DFT results

Li4Mg [C2/m], (100) surface, 20.5 Å film | DFT (PBEsol) | work function 3.08 eV
Mg3NP [Pnma], neutral H interstitial, 40-atom cell, from the pure elements | r2SCAN meta-GGA (remark: doubtful: it includes the strain energy of another functional's geometry) | defect formation energy 1.72 eV
RuCoNiSi$_6$ (ruthenium cobalt nickel silicide) [Imm2, no. 44], (100)-oriented surface, 7.6 Å film | r2SCAN meta-GGA (remark: doubtful: it includes the strain energy of another functional's geometry) | E$_{surf}$ 1.66 J m-2
Mg$_2$Bi$_3$SbO$_{12}$ [Cmm2, no. 35] | HSE03 | calculated energy gap 1.07 eV
NbTi3Si4 [Pmmm], neutral Si vacancy (site 1 of 2), under +1% of biaxial strain in the (001) plane (on the ordered crystal's own axes), 32-atom cell | DFT (PBE) | D(E) averaged from about 0.4 eV below to about 0.4 eV above E$_F$ 0.666 states/eV per atom
Ti$_4$AlSi$_4$Ge$_3$ [C2, no. 5] | DFT (PBE) | D(E) averaged from about 0.4 eV below to about 0.4 eV above E$_F$ 0.452 states/eV per atom | mixing energy relative to TiSiGe and TiAlSi in the Fdd2 structure -11.65 meV/atom
Al$_4$N$_3$F$_3$ [C2, no. 5] | HSE06@PBE | calculated minimum vertical band gap 4.478 eV
PtNiSi$_2$ (platinum nickel silicide) [Pmn2$_1$, no. 31], (100)-oriented surface, 5.2 Å film | r2SCAN meta-GGA | mean nearest-neighbour distance 2.285 Å | slab thickness between the outermost nuclei 3.368 Å | smallest interatomic separation 2.225 Å
Cu, (001) film, about 7 Å thick, with Al for the outermost Cu | PBE+D3(BJ) | D(E) averaged from about 0.2 eV below to about 0.2 eV above E$_F$ 0.478 states/eV per atom
B1 lutetium monosulfide(110) slab, 7.5 Å film | DFT (PBEsol) | E$_{surf}$ 1.20 J m-2
cuprous oxide (Cu$_2$O) [Pn$\bar{3}$m, no. 224], (111)-oriented surface, 7.3 Å film | DFT (PBEsol) | calculated energy gap 0.63 eV; vs expt.: bulk Cu2O (Pn-3m): band gap = 2.2 eV (direct)
Ti$_2$WSi$_6$ (titanium tungsten silicide) [C222, no. 21] | r2SCAN meta-GGA | atomic volume 13.7 Å³ per atom
Ag-In compound Ag$_3$In, (111) surface slab, about 10 Å thick, with Li for the outermost Ag | DFT (PBEsol) | D(E) averaged from about 0.2 eV below to about 0.2 eV above E$_F$ 0.588 states/eV per atom
KLaTi2O6 [P4/mmm], neutral O vacancy (site 3 of 3), 40-atom cell | DFT-LDA | calculated largest gap near E$_F$ 2.243 eV | calculated energy gap between occupied and unoccupied states 0.000 eV
Li4AgCl5 [I4/mmm], (100) surface, 7.5 Å film | HSE06 hybrid DFT | calculated minimum vertical band gap 4.612 eV
LiAgF4 [P21/c], (001) surface, 12.1 Å film | HSE06@PBE | VBM depth below vacuum 10.22 eV
anhydrite (calcium sulfate) [Cmcm, no. 63], (100)-oriented surface, 10.5 Å film | r2SCAN meta-GGA | electron affinity (EA) 1.33 eV
LiBiCl$_4$ (lithium bismuth chloride) [C2/m, no. 12], two-dimensional (2D) nanosheet, 1 layer | DFT-LDA | calculated minimum vertical band gap 3.038 eV
Sc$_2$GaN$_3$ (scandium gallium nitride) [P$\bar{3}$m1, no. 164], (10$\bar{1}$0)-oriented surface, 5.4 Å film | DFT (PBEsol) | calculated minimum vertical band gap 2.101 eV
IrCo3Si4 [R3] | DFT (PBEsol) | elastic stiffness c33 425.0 GPa | elastic stiffness c44 105.8 GPa | ν (Hill average) 0.311
In$_2$Ga$_2$AlSb$_5$ (indium gallium aluminum antimonide) [R3m, no. 160], Cd substituting for Al (CdAl), 1 in 4 | PET-OMat-S (machine-learned potential) | substitution energy 0.39 eV
GeTiO3 [R-3], sheet, 1 layer | DFT-LDA (remark: doubtful: it includes the strain energy of another functional's geometry) | ΔE$_f$ -2.53 eV per atom
lithium cuprate (Li$_2$CuO$_2$) [Immm, no. 71], (010)-oriented surface, 3.6 Å film | DFT-LDA | E$_{surf}$ 0.76 J m-2
Pt-Pd-Al-Zn compound Pt$_2$Pd$_2$Al$_3$Zn [Fmm2, no. 42] | SevenNet-0 (machine-learned potential) (remark: doubtful) | bulk modulus 158 GPa